Task: estimate the r2SCAN+SOC result for tetragonal BaMgAsF (P4/nmm, no. 129).
Answer: computed smallest direct gap 1.858 eV

Task: estimate the r²SCAN result for a (001)-oriented cubic SrPdSi surface (P213, no. 198) (thickness t = 13.0 Å).
Answer: computed band gap 0.00 eV

Task: estimate the LDA result for orthorhombic ordered Hf0.75Zr0.25TiAs (Amm2, no. 38) (remark: doubtful: it includes the strain energy of another functional's geometry).
Answer: energy of mixing from ZrTiAs and HfTiAs in the I4/mmm structure 0.810 meV/atom

Task: estimate the r2SCAN+D3(BJ) result for a neutral Ba interstitial in Ba2SrCaSe4 (P2/m) (32-atom cell) (remark: doubtful: the moment doesn't fit the electron count, so bands are partly filled on this k-mesh).
Answer: net spin moment of the cell 0.833 μB and largest spin moment on one atom 0.128 μB

Task: estimate the r2SCAN+SOC result for Pt substituting for Pd in CaPdAgZn (R3m) (1 in 8).
Answer: density of states within about 0.4 eV of the Fermi level 0.376 states/eV per atom

Task: estimate the MS-B86bl result for a Cl-for-Se substitution (ClSe) (next to 3 Cd and 1 Hg) in monoclinic ordered Cd0.75Hg0.25Se0.5Te0.5 (Pm, no. 6) (1/8 substitution) (remark: doubtful: it includes the strain energy of another functional's geometry).
Answer: substitution energy -0.09 eV

Task: estimate the r²SCAN result for neutral Ni on the Ru site (NiRu) in tetragonal Ru2Ir9Ni (P4/mmm, no. 123) (48 atoms per supercell).
Answer: mean outward shift of the defect site's first shell of neighbours -0.003 Å and largest shift of a host atom 0.035 Å

Task: estimate the rVV10 result for the (11-20) surface of hexagonal TiGe2 (titanium digermanide) (P6222, no. 180) (thickness t = 10.6 Å).
Answer: work function 4.14 eV

Q: What does r²SCAN give for tetragonal BaCu2AgIn (I4mm, no. 107)?
A: The volume is 23.1 Å³ per atom.

Q: What does PBEsol give for a (100)-oriented tetragonal SrZn2AlSi surface (I4mm, no. 107) (thickness t = 10.6 Å)?
A: The surface energy is 1.00 J/m².

Task: estimate the HISS result for a (100)-oriented orthorhombic La3Mn2N5 surface (Immm, no. 71) (thickness t = 7.2 Å) (remark: not the ground state; doubtful: this k-mesh is coarse for a metal).
Answer: work function 3.12 eV

Task: estimate the PBEsol result for orthorhombic Hf6MnVN2 (Amm2, no. 38).
Answer: bulk modulus 171 GPa